[rev-vdW-DF2] La2IrGe3 in P6/mmm, hafnium on the lanthanum site (HfLa) (next to 12 Ge), 1 in 8: substitution energy = 2.4 eV
[r2SCAN+D3(BJ)-ATM] Cu2ZnSnSSe3 in P1, bromine on the sulfur site (BrS), 1 in 4 (remark: doubtful): substitution energy = 0.8 eV